Calculated properties

Formula & Symmetry & System & Theory & Remark & Result \\
\hline
ZnTe & F$\bar{4}$3m & Na_i at the core of the undissociated screw dislocation, 1/2⟨110⟩ Burgers vector, ⟨110⟩ line direction, most stable core configuration found, defect spacing 17.3 Å along the line & HSE06 on r²SCAN geometries & not checked against measurements & most stable charge state at the dislocation core with the Fermi level at mid-gap 1 e; lowest-formation-energy charge state in the bulk crystal, E$_{F}$ at midgap 1 e; charge transition level ε(+3/+2) at the dislocation core, relative to the bulk VBM 0.32 eV; charge transition level ε(+2/+1) at the dislocation core, relative to the bulk VBM 0.46 eV; charge transition level ε(+1/-1) at the dislocation core, relative to the bulk VBM 1.46 eV \\
SiC & P63mc & C on Si's site at the Si core of the basal 90° Shockley partial, 4H polytype, Burgers vector 1/3⟨1-100⟩, line along ⟨11-20⟩, glide plane (0001), core structure: glide set, with the double-period reconstruction, one defect per 12.3 Å of line & HSE06 on r²SCAN geometries & not checked against measurements & most stable charge state at the dislocation core with the Fermi level at mid-gap 0.00 e; lowest-formation-energy charge state in the bulk crystal, E$_{F}$ at midgap 0.00 e; charge transition level ε(+2/0) at the dislocation core, relative to the bulk VBM 0.93 eV \\
added Co atom in a-La$_{2}$Hf$_{2}$O$_{7}$ & - & E$_{F}$ = E$_{CBM}$ − E$_{g}$/2 & r²SCAN & not checked against measurements; a learned potential made the glass & thermodynamically stable charge state 2 e \\
added Ag atom in a-HfO$_{2}$ & - & E$_{F}$ = E$_{CBM}$ − E$_{g}$/2 & PBEsol on r²SCAN geometries & not checked against measurements; a learned potential made the glass & thermodynamically stable charge state 1 e \\
added Ag atom in a-InGaZnO$_{4}$ & - & E$_{F}$ = E$_{CBM}$ − E$_{g}$/2 & r²SCAN+rVV10 on r²SCAN geometries & not checked against measurements; a learned potential made the glass & thermodynamically stable charge state 1 e \\
interstitial Ge atom in organosilicate glass (SiCOH) with 25% CH$_{2}$ bridges & - & E$_{F}$ = E$_{CBM}$ − E$_{g}$/2 & HSE06 on r²SCAN geometries & not checked against measurements; the glass is a bond-switching model; no lower charge was tried & thermodynamically stable charge state 0.00 e \\
added La atom in a-MgSiO$_{3}$ & - & E$_{F}$ = E$_{CBM}$ − E$_{g}$/2 & PBEsol on r²SCAN geometries & not checked against measurements; a learned potential made the glass & thermodynamically stable charge state 3 e \\
one extra W atom in porous carbon-doped silicon oxide (SiCOH) with two methyl groups for each three Si & - & E$_{F}$ = E$_{CBM}$ − E$_{g}$/2 & HSE06 on r²SCAN geometries & not checked against measurements; the glass is a bond-switching model; a higher charge may be more stable; no lower charge was tried & thermodynamically stable charge state 0.00 e \\
AlSb & F$\bar{4}$3m & Sb_Al at the Al core of the 30° Shockley partial dislocation, Burgers vector 1/6⟨112⟩, line along ⟨110⟩, glide plane (111), core structure: glide set, with its core atoms paired along the line, one defect per 17.5 Å of line & HSE06 on r²SCAN geometries & not checked against measurements & most stable charge state at the dislocation core with the Fermi level at mid-gap 1 e; lowest-formation-energy charge state in the bulk crystal, E$_{F}$ at midgap 1 e; bulk defect level (+2/+1) above E$_{v}$ 0.52 eV; bulk defect level (+1/0) above E$_{v}$ 0.91 eV; bulk defect level (0/-2) above E$_{v}$ 1.73 eV \\
an extra Ir atom in amorphous MgAl2O4 & - & Fermi level at mid-gap & r²SCAN & not checked against measurements; a learned potential made the glass & thermodynamically stable charge state 1 e \\
one excess Sn atom in amorphous Si-rich silicon nitride (SiN) hydrogenated to 13 at.% H & - & E$_{F}$ = E$_{CBM}$ − E$_{g}$/2 & r²SCAN+rVV10 on r²SCAN geometries & not checked against measurements; the glass is a bond-switching model; no lower charge was tried & thermodynamically stable charge state 0.00 e \\
extra Ga atom in amorphous SiOₓ with x = 1.75 & - & E$_{F}$ = E$_{CBM}$ − E$_{g}$/2 & r²SCAN & not checked against measurements; the glass is a bond-switching model & thermodynamically stable charge state 1 e \\
one Sr interstitial in carbon-doped oxide (SiCOH) with a methyl-to-Si ratio of 1/3 & - & E$_{F}$ = E$_{CBM}$ − E$_{g}$/2 & r²SCAN+rVV10 on r²SCAN geometries & not checked against measurements; the glass is a bond-switching model & thermodynamically stable charge state 2 e \\
iridium interstitial in amorphous hydrogenated silicon, 10 at.% hydrogen & - & E$_{F}$ = E$_{CBM}$ − E$_{g}$/2 & r²SCAN & not checked against measurements; a learned potential made the glass; no lower charge was tried; an electronic state is unsure & thermodynamically stable charge state 0.00 e \\
extra Sc atom in amorphous sp²-bonded BN & - & E$_{F}$ = E$_{CBM}$ − E$_{g}$/2 & DD-PBE0 on r²SCAN geometries & not checked against measurements; the glass is a bond-switching model; the guest binds to a flaw of the glass in some cells; an electronic state is unsure & thermodynamically stable charge state 1 e \\
added Ag atom in a-LaAlO$_{3}$ & - & E$_{F}$ = E$_{CBM}$ − E$_{g}$/2 & r²SCAN & not checked against measurements; a learned potential made the glass & thermodynamically stable charge state 1 e \\
added Ge atom in a-Si$_{4}$O$_{5}$N$_{2}$ & - & E$_{F}$ = E$_{CBM}$ − E$_{g}$/2 & DD-PBE0 on r²SCAN geometries & not checked against measurements; a learned potential made the glass; no lower charge was tried & thermodynamically stable charge state 0.00 e \\
ZnO & P6$_{3}$mc & substitutional N on the O site at a pure-edge threading dislocation (b = a), Burgers vector 1/3⟨11-20⟩, line along [0001], glide plane (1-100), core structure: 8 ring, one defect per 10.4 Å of line & HSE06 on r²SCAN geometries & not checked against measurements & most stable charge state at the dislocation core with the Fermi level at mid-gap -1 e; lowest-formation-energy charge state in the bulk crystal, E$_{F}$ at midgap 0.00 e; charge transition level ε(+1/-1) at the dislocation core, relative to the bulk VBM 1.25 eV; bulk defect level (+1/0) above E$_{v}$ 0.01 eV; bulk defect level (0/-1) above E$_{v}$ 1.38 eV \\
added Ni atom in a-La$_{2}$O$_{3}$ & - & E$_{F}$ = E$_{CBM}$ − E$_{g}$/2 & DD-PBE0 on r²SCAN geometries & not checked against measurements; a learned potential made the glass & thermodynamically stable charge state 2 e \\
GaP & F$\bar{4}$3m & substitutional Si on the P site at the Ga-core 90° Shockley partial, Burgers vector 1/6⟨112⟩, line along ⟨110⟩, glide plane (111), core structure: glide set, with the double-period reconstruction, one defect per 15.4 Å of line & HSE06 on r²SCAN geometries & not checked against measurements & most stable charge state at the dislocation core with the Fermi level at mid-gap 1 e; lowest-formation-energy charge state in the bulk crystal, E$_{F}$ at midgap -1 e; bulk defect level (0/-1) above E$_{v}$ 0.14 eV \\
added Mn atom in a-InGaZnO$_{4}$ & - & E$_{F}$ = E$_{CBM}$ − E$_{g}$/2 & DD-PBE0 on r²SCAN geometries & not checked against measurements; a learned potential made the glass & thermodynamically stable charge state 3 e \\
interstitial Ni in amorphous SiOCN containing 11% H & - & E$_{F}$ = E$_{CBM}$ − E$_{g}$/2 & r²SCAN+rVV10 on r²SCAN geometries & not checked against measurements; the glass is a bond-switching model & thermodynamically stable charge state 0.00 e \\
InP & F$\bar{4}$3m & Mg_In at the In core of the 30° Shockley partial dislocation, Burgers vector 1/6⟨112⟩, line along ⟨110⟩, glide plane (111), core structure: glide set, with its core atoms paired along the line, one defect per 16.7 Å of line & HSE06 on r²SCAN geometries & not checked against measurements & most stable charge state at the dislocation core with the Fermi level 65% of the way up the gap 1 e; stable q (bulk site, E$_{F}$ 65% of the way from VBM to CBM) -1 e \\
added Ru atom in a-TeO$_{2}$ & - & E$_{F}$ = E$_{CBM}$ − E$_{g}$/2 & HSE06 on r²SCAN geometries & not checked against measurements; a learned potential made the glass & thermodynamically stable charge state 1 e \\
an extra Ru atom in amorphous Y2O3 & - & Fermi level at mid-gap & r²SCAN+rVV10 on r²SCAN geometries & not checked against measurements; a learned potential made the glass & thermodynamically stable charge state 2 e \\
an extra In atom in amorphous Ta3N5 & - & Fermi level at mid-gap & PBEsol on r²SCAN geometries & not checked against measurements; a learned potential made the glass & thermodynamically stable charge state 3 e \\
Si & Fd$\bar{3}$m & Nb_Si at the 30° Shockley partial, Burgers vector 1/6⟨112⟩, line along ⟨110⟩, glide plane (111), core structure: glide set, with its core atoms paired along the line, one defect per 15.4 Å of line & HSE06 on r²SCAN geometries & not checked against measurements & most stable charge state at the dislocation core with the Fermi level at mid-gap 0.00 e; lowest-formation-energy charge state in the bulk crystal, E$_{F}$ at midgap 0.00 e; charge transition level ε(+1/0) at the dislocation core, relative to the bulk VBM 0.55 eV; charge transition level ε(0/-1) at the dislocation core, relative to the bulk VBM 1.06 eV; bulk defect level (+1/0) above E$_{v}$ 0.40 eV; bulk defect level (0/-1) above E$_{v}$ 0.66 eV \\
tungsten interstitial in amorphous hydrogenated silicon, 10 at.% hydrogen & - & E$_{F}$ = E$_{CBM}$ − E$_{g}$/2 & DD-PBE0 on r²SCAN geometries & not checked against measurements; a learned potential made the glass; no lower charge was tried & thermodynamically stable charge state 0.00 e \\
Ge & Fd$\bar{3}$m & C interstitial at the 30° Shockley partial dislocation, Burgers vector 1/6⟨112⟩, line along ⟨110⟩, glide plane (111), core structure: glide set, with its core atoms paired along the line, one defect per 16.1 Å of line & HSE06 on r²SCAN geometries & not checked against measurements; an electronic state is unsure & most stable charge state at the dislocation core with the Fermi level at mid-gap -1 e; lowest-formation-energy charge state in the bulk crystal, E$_{F}$ at midgap 0.00 e; charge transition level ε(0/-1) at the dislocation core, relative to the bulk VBM 0.33 eV; bulk defect level (+1/0) above E$_{v}$ 0.32 eV; bulk defect level (0/-1) above E$_{v}$ 0.70 eV \\
added Ni atom in a-TiO$_{2}$ & - & E$_{F}$ = E$_{CBM}$ − E$_{g}$/2 & HSE06 on r²SCAN geometries & not checked against measurements; a learned potential made the glass & thermodynamically stable charge state 2 e \\
added Mo atom in a-CaMgSi$_{2}$O$_{6}$ & - & E$_{F}$ = E$_{CBM}$ − E$_{g}$/2 & HSE06 on r²SCAN geometries & not checked against measurements; a learned potential made the glass; a higher charge may be more stable & thermodynamically stable charge state 3 e \\
an extra K atom in amorphous HfO2 & - & Fermi level at mid-gap & DD-PBE0 on r²SCAN geometries & not checked against measurements; a learned potential made the glass & thermodynamically stable charge state 1 e \\